diamond-cubic Ge (Fd-3m), Be on Ge's site, charge -2, no free-carrier scattering, 1e20 defects/cm³, 300 K, relaxation-time approximation
functional: PBEsol (partly with r2SCAN force constants) + T-matrix and Boltzmann transport
remark: the same calculation in r2SCAN missed its lab check on dopants that give free carriers; from a small supercell, whose images affect the defect strongly; the host's gap nearly or wholly closes in this functional
phonon frequency at 50% thermal conductivity accumulation: 1.1 THz
phonon mean free path at 50% cumulative thermal conductivity: 610 nm

zinc blende indium arsenide, Si in an interstitial position, charge +2, no free-carrier scattering, 1e20 defects/cm³, 300 K, relaxation-time approximation
functional: HSE06 (partly with r2SCAN force constants) + T-matrix and Boltzmann transport
remark: the same calculation in r2SCAN missed its lab check on dopants that give free carriers; the defect's scattering is probably a little low
phonon frequency at 50% thermal conductivity accumulation: 0.95 THz
phonon mean free path at 50% cumulative thermal conductivity: 570 nm

4H-silicon carbide, Pt substituting for Si, 4H polytype, hexagonal (h) Si site, charge -1, 3 unpaired electrons, no free-carrier scattering, 1e20 defects/cm³, 300 K, relaxation-time approximation
functional: HSE06 (partly with r2SCAN force constants) + T-matrix and Boltzmann transport
remark: the same calculation in r2SCAN missed its lab check on dopants that give free carriers; the defect's scattering is probably a little low; leaves out scattering by the defect's spin or reorientation; from a small supercell, whose images affect the defect strongly
phonon frequency at 50% thermal conductivity accumulation: 6.0 THz
phonon mean free path at 50% cumulative thermal conductivity: 110 nm

zinc-blende AlAs (F-43m), Ge on Al's site, charge +1, no free-carrier scattering, 1e20 defects/cm³, 300 K, relaxation-time approximation
functional: HSE06 (partly with r2SCAN force constants) + T-matrix and Boltzmann transport
remark: the same calculation in r2SCAN missed its lab check on dopants that give free carriers; the defect's scattering is probably a little low
phonon frequency at 50% thermal conductivity accumulation: 2.1 THz
phonon mean free path at 50% cumulative thermal conductivity: 250 nm

ZB indium phosphide, Au substituting for In, neutral, 2 unpaired electrons, 1e20 defects/cm³, 300 K, relaxation-time approximation
functional: HSE06 (partly with r2SCAN force constants) + T-matrix and Boltzmann transport
remark: the same calculation in r2SCAN missed its lab check; leaves out scattering by the defect's spin or reorientation; from a small supercell, whose images affect the defect strongly
phonon frequency at 50% thermal conductivity accumulation: 2.0 THz
phonon mean free path at 50% cumulative thermal conductivity: 85 nm

zinc blende Ge₀.₅Si₀.₅, Zn substituting for Si, ordered model, charge -2, no free-carrier scattering, 1e20 defects/cm³, 300 K, relaxation-time approximation
functional: PBEsol (partly with r2SCAN force constants) + T-matrix and Boltzmann transport
remark: the same calculation in r2SCAN missed its lab check on dopants that give free carriers; the real, disordered material conducts heat much less well
phonon frequency at 50% thermal conductivity accumulation: 1.3 THz
phonon mean free path at 50% cumulative thermal conductivity: 930 nm

cubic diamond (carbon), 300 K, relaxation-time approximation
functional: HSE06 (partly with r2SCAN force constants) + Boltzmann transport (3- and 4-phonon and isotope scattering)
phonon frequency at 10% thermal conductivity accumulation: 3.1 THz
phonon frequency at 50% thermal conductivity accumulation: 13 THz
phonon frequency at 90% thermal conductivity accumulation: 24 THz

cubic boron nitride, H in an interstitial position, charge +1, no free-carrier scattering, 1e20 defects/cm³, 300 K, relaxation-time approximation
functional: PBEsol (partly with r2SCAN force constants) + T-matrix and Boltzmann transport
remark: the same calculation in r2SCAN missed its lab check on dopants that give free carriers; the defect's scattering is probably a little low; from a small supercell, whose images affect the defect strongly; rough, as an atom is too loosely held to be harmonic
phonon frequency at 50% thermal conductivity accumulation: 11 THz
phonon mean free path at 50% cumulative thermal conductivity: 120 nm

wurtzite aluminum nitride, S substituting for N, charge +1, no free-carrier scattering, 1e20 defects/cm³, 300 K, relaxation-time approximation
functional: PBEsol (partly with r2SCAN force constants) + T-matrix and Boltzmann transport
remark: the same calculation in r2SCAN missed its lab check on dopants that give free carriers; the defect's scattering is probably a little low
phonon frequency at 50% thermal conductivity accumulation: 3.4 THz
phonon mean free path at 50% cumulative thermal conductivity: 520 nm

bixbyite indium oxide, La substituting for In, C2-symmetric In site, neutral, 1e20 defects/cm³, 300 K, relaxation-time approximation
functional: HSE06 (partly with r2SCAN force constants) + T-matrix and Boltzmann transport
remark: the same calculation in r2SCAN missed its lab check
phonon frequency at 50% thermal conductivity accumulation: 1.4 THz
phonon mean free path at 50% cumulative thermal conductivity: 110 nm

MgO (Fm-3m), Sr on Mg's site, neutral, 1e20 defects/cm³, 300 K, relaxation-time approximation
functional: r2SCAN + T-matrix and Boltzmann transport
remark: this method missed its lab check
phonon frequency at 50% thermal conductivity accumulation: 6.3 THz
phonon mean free path at 50% cumulative thermal conductivity: 25 nm

tetragonal rutile tin dioxide, Ca substituting for Sn, charge -2, no free-carrier scattering, 1e20 defects/cm³, 300 K, relaxation-time approximation
functional: r2SCAN + T-matrix and Boltzmann transport
remark: this method missed its lab check on dopants that give free carriers; the defect's scattering is probably a little low
phonon frequency at 50% thermal conductivity accumulation: 2.7 THz
phonon mean free path at 50% cumulative thermal conductivity: 86 nm

rhombohedral indium gallium zinc oxide (#160), As substituting for In, ordered model, neutral, 1e20 defects/cm³, 300 K, relaxation-time approximation
functional: HSE06 (partly with r2SCAN force constants) + T-matrix and Boltzmann transport
remark: the same calculation in r2SCAN missed its lab check; the real, disordered material conducts heat much less well
phonon frequency at 50% thermal conductivity accumulation: 1.5 THz
phonon mean free path at 50% cumulative thermal conductivity: 230 nm

c-boron phosphide, 300 K, relaxation-time approximation
functional: HSE06 (partly with r2SCAN force constants) + Boltzmann transport (3- and 4-phonon and isotope scattering)
phonon frequency at 10% thermal conductivity accumulation: 1.5 THz
phonon frequency at 50% thermal conductivity accumulation: 5.7 THz
phonon frequency at 90% thermal conductivity accumulation: 10 THz

alpha-beryllium oxide, H in an interstitial position, charge -1, no free-carrier scattering, 1e20 defects/cm³, 300 K, relaxation-time approximation
functional: HSE06 (partly with r2SCAN force constants) + T-matrix and Boltzmann transport
remark: the same calculation in r2SCAN missed its lab check on dopants that give free carriers; the defect's scattering is probably a little low
phonon frequency at 50% thermal conductivity accumulation: 7.3 THz
phonon mean free path at 50% cumulative thermal conductivity: 81 nm

diamond cubic Si (Fd-3m), Fe on Si's site, charge -1, 1 unpaired electron, no free-carrier scattering, 1e20 defects/cm³, 300 K, relaxation-time approximation
functional: HSE06 (partly with r2SCAN force constants) + T-matrix and Boltzmann transport
remark: the same calculation in r2SCAN missed its lab check on dopants that give free carriers; leaves out scattering by the defect's spin or reorientation; rough, as its electronic state depends on the k-points
phonon frequency at 50% thermal conductivity accumulation: 4.1 THz
phonon mean free path at 50% cumulative thermal conductivity: 71 nm

zinc blende aluminum phosphide (#216), Na substituting for Al, charge -2, no free-carrier scattering, 1e20 defects/cm³, 300 K, relaxation-time approximation
functional: r2SCAN + T-matrix and Boltzmann transport
remark: this method missed its lab check on dopants that give free carriers; the defect's scattering is probably a little low
phonon frequency at 50% thermal conductivity accumulation: 2.3 THz
phonon mean free path at 50% cumulative thermal conductivity: 130 nm

β-silicon nitride (#176), Fe substituting for Si, charge -1, 5 unpaired electrons, no free-carrier scattering, 1e20 defects/cm³, 300 K, relaxation-time approximation
functional: r2SCAN + T-matrix and Boltzmann transport
remark: this method missed its lab check on dopants that give free carriers; the defect's scattering is probably a little low; leaves out scattering by the defect's spin or reorientation; this method makes the pure crystal's conductivity far too high
phonon frequency at 50% thermal conductivity accumulation: 3.2 THz
phonon mean free path at 50% cumulative thermal conductivity: 430 nm

beta-Ga2O3 (C2/m), interstitial Cu, charge +1, no free-carrier scattering, 1e20 defects/cm³, 300 K, relaxation-time approximation
functional: HSE06 (partly with r2SCAN force constants) + T-matrix and Boltzmann transport
remark: the same calculation in r2SCAN missed its lab check on dopants that give free carriers; the defect's scattering is probably a little low
phonon frequency at 50% thermal conductivity accumulation: 2.1 THz
phonon mean free path at 50% cumulative thermal conductivity: 70 nm

cubic BAs (F-43m), interstitial Fe, neutral, 2 unpaired electrons, 1e20 defects/cm³, 300 K, relaxation-time approximation
functional: HSE06 (partly with r2SCAN force constants) + T-matrix and Boltzmann transport
remark: the same calculation in r2SCAN missed its lab check; leaves out scattering by the defect's spin or reorientation; from a small supercell, whose images affect the defect strongly
phonon frequency at 50% thermal conductivity accumulation: 2.4 THz
phonon mean free path at 50% cumulative thermal conductivity: 590 nm

wurtzite zinc oxide (#186), Mg substituting for Zn, neutral, 1e20 defects/cm³, 300 K, relaxation-time approximation
functional: PBEsol (partly with r2SCAN force constants) + T-matrix and Boltzmann transport
remark: the same calculation in r2SCAN missed its lab check
phonon frequency at 50% thermal conductivity accumulation: 2.0 THz
phonon mean free path at 50% cumulative thermal conductivity: 150 nm

sapphire (alumina), As in an interstitial position, charge +3, no free-carrier scattering, 1e20 defects/cm³, 300 K, relaxation-time approximation
functional: HSE06 (partly with r2SCAN force constants) + T-matrix and Boltzmann transport
remark: the same calculation in r2SCAN missed its lab check on dopants that give free carriers; the defect's scattering is probably a little low
phonon frequency at 50% thermal conductivity accumulation: 3.5 THz
phonon mean free path at 50% cumulative thermal conductivity: 69 nm

zinc blende gallium arsenide, I substituting for As, charge +2, no free-carrier scattering, 1e20 defects/cm³, 300 K, relaxation-time approximation
functional: PBEsol (partly with r2SCAN force constants) + T-matrix and Boltzmann transport
remark: the same calculation in r2SCAN missed its lab check on dopants that give free carriers; the defect's scattering is probably a little low
phonon frequency at 50% thermal conductivity accumulation: 1.2 THz
phonon mean free path at 50% cumulative thermal conductivity: 280 nm

cubic gallium phosphide, H in an interstitial position, charge +1, no free-carrier scattering, 1e20 defects/cm³, 300 K, relaxation-time approximation
functional: r2SCAN + T-matrix and Boltzmann transport
remark: this method missed its lab check on dopants that give free carriers; the defect's scattering is probably a little low; rough, as an atom is too loosely held to be harmonic
phonon frequency at 50% thermal conductivity accumulation: 1.6 THz
phonon mean free path at 50% cumulative thermal conductivity: 210 nm